Computed values

PBEsol run on WMoSe4, two-dimensional (2D) nanosheet finished: lattice constant a = 3.242 Å, lattice constant b = 5.887 Å, mean distance to the nearest neighbour = 2.529 Å, height between the outermost atoms = 3.742 Å, mean distance from Se to its 3 nearest neighbours = 2.554 Å
PBE run on PtAgCuIn [Pmmm] finished: lattice constant a = 3.982 Å, lattice constant b = 3.989 Å, lattice constant c = 4.178 Å